DFT (LDA) predicts that RuCoAl2 (P4/mmm) (on the lattice of RuRhAl2) has a net spin moment of 0.00 μ_B/atom.

GFN1-xTB (tight binding) gives SiGe7 (P-43m) (+1.6% biaxial strain in the (111) plane) (remark: without LO-TO splitting) a highest-frequency Γ mode without LO–TO splitting of 301 1/cm.

DFT-PBEsol gives a two-dimensional crystal of HfPtSe₂Te₂ (-1.5% biaxial strain in its plane) (remark: doubtful) a work function φ of 4.63 eV.

DFT-PBEsol predicts that Rb₂PtC₂ (#164) has a calculated minimum direct band gap of 1.042 eV.